## tetragonal Tl2BC2 [I4/mmm]
PET-MAD-S 1.6 (machine-learned potential) results
arithmetic mean of the Voigt and Reuss shear moduli: 26.57 GPa
E_Hill: 69.70 GPa
stiffness matrix element C11: 120.2 GPa
stiffness matrix element C12: 31.42 GPa
stiffness matrix element C13: 26.67 GPa
stiffness matrix element C33: 146.1 GPa

## rhombohedral Zn5SeTe4 [R3m]
r2SCAN meta-GGA results
mh* (harmonic average over directions): 0.247 m₀

## MnSe [Pmc21], -1% uniaxial strain along [100]
DFT-LDA results
lattice parameter a: 3.908 angstrom
unit-cell edge length b: 6.633 angstrom
c-axis lattice parameter: 6.628 angstrom
ρ: 5.177 g/cm3
mean NN distance: 2.398 angstrom
min. Se–1NN distance: 2.398 angstrom
lab value: unstrained MnSe (Fm-3m): density 5.59 g/cm³

## wurtzite ZnTe [P63mc]
DFT (PBEsol) results
lattice parameter a: 4.283 angstrom
c-axis lattice parameter: 7.048 angstrom
ρ: 5.724 g/cm3
mean NN distance: 2.628 angstrom
lab value: a = 4.31, c = 7.09 Å (wurtzite, 298 K); ZnTe (F-43m): density 5.54 g/cm³ (286 K)

## half-Heusler titanium cobalt antimonide [F-43m], -1.2% biaxial strain parallel to (111)
DFT (PBE) results
E(ε) − E(0): 4.105 meV per atom
average in-plane stress (σxx + σyy)/2 (tensile > 0): -3.084 GPa

## tetragonal PrSbTe [P4/nmm]
DFT (PBE) results
remark: doubtful
density of electronic states g(E) within roughly 0.2 eV on either side of the Fermi level: 1.662 states/eV per atom

## orthorhombic W3O8 [Cmmm], -1.5% biaxial strain parallel to (001)
DFT (PBE) results
longest W bond length in the first coordination shell: 2.105 angstrom
out-of-plane strain ε⊥ for the (001) orientation: 0.156 %

## trigonal Hg3Se2Te [P-3m1]
r2SCAN meta-GGA results
ρ: 9.725 g/cm3
mean NN distance: 2.908 angstrom
lattice parameter a: 4.138 angstrom
c-axis lattice parameter: 10.22 angstrom
average nearest-neighbor distance at the 6-coordinate Hg site: 2.935 angstrom

## tetragonal yttrium oxide [P-421c], +1.6% biaxial strain parallel to (110)
DFT (PBEsol) results
E(ε) − E(0): 3.126 meV per atom
average in-plane stress (σxx + σyy)/2 (tensile > 0): 1.965 GPa

## orthorhombic antimony selenide [Pnma], uniaxial [010] strain of -0.75%
PBE+D3(BJ) results
remark: doubtful: the k-points may have missed a band edge, or a crossing of bands
calculated energy gap: 0.79 eV
lab value: unstrained Sb2Se3 (orthorhombic, Pnma): band gap 1.2 eV (0 K, approximate)

## Sc2Ge2Se5, sheet, -1% biaxial strain in its plane
r2SCAN+rVV10 results
ionization energy: 5.66 eV

## monoclinic SnGe7Te8 [Cm]
PBE0@PBE results
calculated energy gap: 1.40 eV